First-principles data

At the r2SCAN meta-GGA level, cubic Laves phase terbium dialuminide (remark: 4f moments left out) shows a magnetic moment of 0.0 μB/atom. In the lab, it shows a saturation moment per atom of 2.7 μB (C15).
At the r²SCAN+rVV10 level, cesium silver antimony chloride double perovskite shows a magnetic moment of 0.0 μB/atom.
At the r2SCAN meta-GGA level, RbNaMg2H6 in Fm-3m shows a magnetic moment of 0.0 μB/atom.
According to r2SCAN meta-GGA, Cs2Al2Si3O10 in Fdd2 has a magnetic moment of 0.0 μB/atom.
At the r²SCAN+rVV10 level, SnOBr2 in C2/m shows a magnetic moment of 0.0 μB/atom.
At the r²SCAN+rVV10 level, Zn2GeS4 in I-42m shows a magnetic moment of 0.0 μB/atom.
At the HSE06+D3 level, indium tellurate (In2TeO6) in P42/mnm shows a magnetic moment of 0.0 μB/atom.
At the r2SCAN meta-GGA level, NbPdSi in Pnma shows a magnetic moment of 0.0 μB/atom.
According to r²SCAN+rVV10, Th2BiSb3 in P-4m2 has a magnetic moment of 0.0 μB/atom.
According to r2SCAN meta-GGA, PbZrMo2S6 in P63/m has a magnetic moment of 0.0 μB/atom.
At the r²SCAN+rVV10 level, Y3Ni2PdBi3 in Pmm2 shows a magnetic moment of 0.0 μB/atom.
According to r2SCAN meta-GGA, Ta3N5 in C2/m has a magnetic moment of 0.0 μB/atom.
According to r²SCAN+U, 2H-BaCoO3 in P63/mmc (remark: the magnetic order is undecided) has a magnetic moment of 0.2 μB/atom.
According to DFT (PBE), BaRuSi in P4/nmm has a magnetic moment of 0.0 μB/atom.
According to DFT (PBE), ScAsTe in Cmcm has a magnetic moment of 0.0 μB/atom.
According to r2SCAN meta-GGA, Zr2PTe2 in P-3m1 has a magnetic moment of 0.0 μB/atom.